First-principles data

| compound | symmetry | system | theory | remark | result |
|---|---|---|---|---|---|
| hexagonal tantalum disilicide (TaSi₂) | P6₂22 | stoichiometric crystal | r²SCAN + transition-state theory with r²SCAN vibrations | this method missed its lab check on diffusion in compounds; a lower path may exist | Arrhenius activation energy at 300 °C of the net-transport (not tracer) diffusivity of Ta (along c) 5.62 eV; log10 of the net-transport (not tracer) diffusivity of Ta in cm²/s at 100 °C (along c) -76.4; log10 of the net-transport (not tracer) diffusivity of Ta in cm²/s at 300 °C (along c) -49.9; log10 of the net-transport (not tracer) diffusivity of Ta in cm²/s at 400 °C (along c) -42.6; prefactor of the net-transport (not tracer) diffusivity of Ta (along c) 0.3 cm²/s; activation volume of the net-transport (not tracer) diffusivity of Ta (along c) 1.22 atomic volumes |
| tetragonal tantalum trialuminide (Al₃Ta) | I4/mmm | 0.2 at.% excess Ta, D022 structure | RPBE + transition-state theory with r²SCAN vibrations | the same calculation in r2SCAN missed its lab check on diffusion in compounds; a lower path may exist | Arrhenius activation energy at 300 °C of the net-transport (not tracer) diffusivity of Ta (in the basal plane) 2.15 eV; log10 of the net-transport (not tracer) diffusivity of Ta in cm²/s at 100 °C (in the basal plane) -33.6; log10 of the net-transport (not tracer) diffusivity of Ta in cm²/s at 300 °C (in the basal plane) -23.5; log10 of the net-transport (not tracer) diffusivity of Ta in cm²/s at 400 °C (in the basal plane) -20.7 |
| tetragonal ditantalum silicide (Ta₂Si) | I4/mcm | 0.2 at.% excess Ta | RPBE + transition-state theory with r²SCAN vibrations | the same calculation in r2SCAN missed its lab check on diffusion in compounds; a lower path may exist | Arrhenius activation energy at 300 °C of the net-transport (not tracer) diffusivity of Ta (in the basal plane) 5.11 eV; log10 of the net-transport (not tracer) diffusivity of Ta in cm²/s at 100 °C (in the basal plane) -69.7; log10 of the net-transport (not tracer) diffusivity of Ta in cm²/s at 300 °C (in the basal plane) -45.5; log10 of the net-transport (not tracer) diffusivity of Ta in cm²/s at 400 °C (in the basal plane) -38.9 |